DFT results

Task: estimate the DFT-PBE result for TlAlO2 [Fd-3m].
Answer: ρ 6.624 g/cm^3, average nearest-neighbor distance 2.150 angstrom, lattice parameter along the a axis 8.083 angstrom and avg. NN distance at the Tl site (20 neighbors) 3.411 angstrom

Q: What does DFT-r2SCAN give for NaBiF4 [R-3m]?
A: The ρ is 5.749 g/cm^3, the average nearest-neighbor distance is 2.338 angstrom, the lattice parameter along the a axis is 4.063 angstrom and the avg. NN distance at the Bi site (8 neighbors) is 2.371 angstrom.

In the lab, unstrained NaH (Fm-3m) shows a density of 1.39 g/cm³ (298 K).
Task: estimate the DFT-PBEsol result for rock-salt NaH ((001) plane strained biaxially by -0.5%).
Answer: ρ 1.457 g/cm^3, average nearest-neighbor distance 2.385 angstrom, shortest H–X distance (X in the first shell) 2.385 angstrom, d_max from H to its first coordination shell 2.404 angstrom and relative change in the (001) interplanar spacing 0.259 %

Task: estimate the DFT-PBEsol result for Be2ZnCd3O6 [P1].
Answer: ρ 6.163 g/cm^3, average nearest-neighbor distance 1.811 angstrom, lattice parameter along the a axis 5.561 angstrom, b-axis lattice constant 5.584 angstrom, lattice parameter c 5.601 angstrom and average distance from the O site to its first coordination shell 1.960 angstrom

Task: estimate the DFT-r2SCAN result for vacancy-ordered double perovskite Rb2SnBr6 [Fm-3m, no. 225] ((001) plane strained biaxially by -0.75%).
Answer: ρ 4.140 g/cm^3, average nearest-neighbor distance 2.877 angstrom, shortest Rb–X distance (X in the first shell) 3.774 angstrom, d_max from Rb to its first coordination shell 3.802 angstrom and relative change in the (001) interplanar spacing 0.771 %

Task: estimate the DFT-PBEsol result for InGa5Sc2N8 [P-42m].
Answer: ρ 5.512 g/cm^3, average nearest-neighbor distance 1.989 angstrom, lattice parameter along the a axis 4.627 angstrom, lattice parameter c 9.364 angstrom and avg. NN distance at the Sc site (4 neighbors) 2.065 angstrom

Q: What does PBE+D3(BJ) give for CdGa2SiO6 [P-3m1, no. 164]?
A: The ρ is 5.418 g/cm^3, the average nearest-neighbor distance is 1.895 angstrom, the lattice parameter along the a axis is 3.020 angstrom, the lattice parameter c is 14.59 angstrom and the avg. NN distance at the Si site (6 neighbors) is 1.927 angstrom.

Q: What does DFT-r2SCAN give for SnV4Ge5 [I-4]?
A: The ρ is 6.280 g/cm^3, the average nearest-neighbor distance is 2.428 angstrom, the lattice parameter along the a axis is 7.139 angstrom, the lattice parameter c is 7.113 angstrom and the avg. NN distance at the V site (4 neighbors) is 2.463 angstrom.